## Sc5HfIr12Al6 (#164)
DFT-r2SCAN results
calculated energy band gap: 0.00 eV

## Na4F (R-3m), spin-orbit: if heavy
DFT-r2SCAN results
r2SCAN resistivity of a square wire of width 8 nm at 300 K, including any spin-orbit correction: 14.1 micro-ohm cm